Simulation summary

| Crystal | Symmetry | Case | Theory | Remark | Result |
|---|---|---|---|---|---|
| InBaN | P4/nmm | - | DFT-HSE06 | - | near-Fermi-level density of states (DOS, window half-width ≈ 0.2 eV) 0.204 states/eV per atom; modulus of rigidity (Hill average) 25.19 GPa; E$_{VRH}$ 64.89 GPa; elastic modulus C$_{11}$ 71.46 GPa; elastic modulus C$_{12}$ 32.41 GPa; elastic modulus C$_{13}$ 33.70 GPa |
| InGa3Sb3As | Cm | - | DFT-r2SCAN | - | near-Fermi-level density of states (DOS, window half-width ≈ 0.2 eV) 0.018 states/eV per atom |
| RuSrBa$_2$O$_6$ | I4/m | (001)-plane biaxial strain: -1.5% | vdW-DF2 | not the ground state | near-Fermi-level density of states (DOS, window half-width ≈ 0.2 eV) 0.476 states/eV per atom; DOS spin polarization near E$_F$ 94.92 %; largest single-site spin moment (m$_{max}$) 1.196 Bohr magnetons |
| CuTiB | Cmcm | - | DFT (LDA) | - | near-Fermi-level density of states (DOS, window half-width ≈ 0.2 eV) 0.345 states/eV per atom |
| Al$_3$Cu$_2$ | P$\bar{3}$m1 | - | DFT-PBEsol | - | near-Fermi-level density of states (DOS, window half-width ≈ 0.2 eV) 0.258 states/eV per atom |
| Pd$_2$LaMgLi | I$\bar{4}$m2 | +1.6% [100] uniaxial strain | LDA (VWN) | - | near-Fermi-level density of states (DOS, window half-width ≈ 0.2 eV) 0.489 states/eV per atom |
| Zn$_2$AuCaGe | I4mm | - | r2SCAN+SOC | - | near-Fermi-level density of states (DOS, window half-width ≈ 0.2 eV) 0.304 states/eV per atom |
| Pd2Ga2Al | P-3m1 | - | DFT-HSE06 | - | near-Fermi-level density of states (DOS, window half-width ≈ 0.2 eV) 0.211 states/eV per atom |
| PbSiGe$_2$ | Pmm2 | fixed SnSiGe$_2$ cell | DFT-r2SCAN | - | near-Fermi-level density of states (DOS, window half-width ≈ 0.2 eV) 0.033 states/eV per atom |
| ZrAgSe$_2$ | P$\bar{3}$m1 | - | DFT-PBEsol | - | near-Fermi-level density of states (DOS, window half-width ≈ 0.2 eV) 0.450 states/eV per atom; mean Fermi speed 4.837 10⁵ m/s; modulus of rigidity (Hill average) 26.83 GPa; E$_{VRH}$ 73.03 GPa; elastic modulus C$_{11}$ 123.9 GPa; elastic modulus C$_{12}$ 64.32 GPa |
| Ag$_2$SbS$_3$ | Imm2 | - | DFT (LDA) | - | near-Fermi-level density of states (DOS, window half-width ≈ 0.2 eV) 0.307 states/eV per atom; modulus of rigidity (Hill average) 11.34 GPa; E$_{VRH}$ 31.33 GPa; isotropic Poisson ratio (VRH) 0.381; polycrystalline P-wave velocity 3.319 km s⁻¹; transverse sound velocity v$_t$ of the polycrystalline aggregate 1.454 km s⁻¹ |
| Ga$_2$Au$_2$MgSr | P$\bar{3}$m1 | - | optPBE-vdW | - | near-Fermi-level density of states (DOS, window half-width ≈ 0.2 eV) 0.379 states/eV per atom |
| GaPdZr$_2$ | P4/mmm | - | r2SCAN+D3(BJ) | - | near-Fermi-level density of states (DOS, window half-width ≈ 0.2 eV) 0.665 states/eV per atom; unscreened plasma energy averaged over polarisation directions 4.258 eV; Drude plasma frequency for light polarized in the basal plane 4.618 eV; free-carrier plasma energy in the c direction 3.426 eV; (ρλ)_avg over directions 13.19 10⁻¹⁶ Ω m²; basal-plane ρλ 11.23 10⁻¹⁶ Ω m² |
| V2Pd | Fmmm | - | r2SCAN+SOC | - | near-Fermi-level density of states (DOS, window half-width ≈ 0.2 eV) 0.990 states/eV per atom; mean Fermi speed 3.297 10⁵ m/s |
| La2NiZn | Amm2 | - | r2SCAN+rVV10 | - | near-Fermi-level density of states (DOS, window half-width ≈ 0.2 eV) 0.900 states/eV per atom; mean Fermi speed 2.508 10⁵ m/s |
| Ir8PdPt | P4/m | - | DFT-HSE06 | - | near-Fermi-level density of states (DOS, window half-width ≈ 0.2 eV) 0.824 states/eV per atom |
| V$_3$SnC$_2$Ge$_2$ | Pmm2 | - | DFT-PBEsol | - | near-Fermi-level density of states (DOS, window half-width ≈ 0.2 eV) 0.829 states/eV per atom; DOS spin polarization near E$_F$ 2.85 %; largest single-site spin moment (m$_{max}$) 0.842 Bohr magnetons |
| MnNb$_5$ | Cmmm | - | DFT-PBEsol | - | near-Fermi-level density of states (DOS, window half-width ≈ 0.2 eV) 0.954 states/eV per atom |
| TaWSe3S | Pm | +1.5% biaxial strain in the (001) plane, other dimensions held | LDA (VWN) | - | near-Fermi-level density of states (DOS, window half-width ≈ 0.2 eV) 0.497 states/eV per atom |
| Zr$_2$ScMgN | P4/mmm | - | DFT-HSE06 | - | near-Fermi-level density of states (DOS, window half-width ≈ 0.2 eV) 0.356 states/eV per atom |
| CuInLa$_2$Si$_2$ | P$\bar{6}$m2 | - | DFT-HSE06 | - | near-Fermi-level density of states (DOS, window half-width ≈ 0.2 eV) 0.447 states/eV per atom |
| SnScBa | P4/nmm | - | DFT (LDA) | - | near-Fermi-level density of states (DOS, window half-width ≈ 0.2 eV) 1.214 states/eV per atom |
| Mo$_4$Zr | R$\bar{3}$m | - | PBEsol+SOC | - | near-Fermi-level density of states (DOS, window half-width ≈ 0.2 eV) 0.570 states/eV per atom |
| Zn3Si | Pmm2 | on the lattice of Cu3Si | HISS | - | near-Fermi-level density of states (DOS, window half-width ≈ 0.2 eV) 0.249 states/eV per atom; mean Fermi speed 11.88 10⁵ m/s |
| AuMn$_2$Ge | P4/mmm | - | DFT-HSE06 | - | near-Fermi-level density of states (DOS, window half-width ≈ 0.2 eV) 0.257 states/eV per atom; DOS spin polarization near E$_F$ 3.04 %; largest single-site spin moment (m$_{max}$) 4.433 Bohr magnetons |
| cubic Rb2NaCaF6 | Fm-3m, cubic | P = 12 GPa | optB88-vdW | doubtful: a missing or small moment may come from starting with too little spin, or none | near-Fermi-level density of states (DOS, window half-width ≈ 0.2 eV) 1.753 states/eV per atom |
| MoTa$_2$CO$_2$ | Pm | - | DFT-HSE06 | - | near-Fermi-level density of states (DOS, window half-width ≈ 0.2 eV) 0.343 states/eV per atom |
| CuAgSb | F$\bar{4}$3m | - | BEEF-vdW | - | near-Fermi-level density of states (DOS, window half-width ≈ 0.2 eV) 0.366 states/eV per atom; mean Fermi speed 9.298 10⁵ m/s |
| TaAg2Cu3 | P4mm | at 8 GPa | DFT (LDA) | - | near-Fermi-level density of states (DOS, window half-width ≈ 0.2 eV) 0.476 states/eV per atom |
| Ga$_2$ZnPdCa | I$\bar{4}$m2 | - | r2SCAN-L | - | near-Fermi-level density of states (DOS, window half-width ≈ 0.2 eV) 0.469 states/eV per atom |
| RhRu$_2$ | I4/mmm | - | r2SCAN+SOC | - | near-Fermi-level density of states (DOS, window half-width ≈ 0.2 eV) 0.944 states/eV per atom; mean Fermi speed 5.444 10⁵ m/s |
| AgCu3In2 | P3m1 | - | SCAN | - | near-Fermi-level density of states (DOS, window half-width ≈ 0.2 eV) 0.310 states/eV per atom |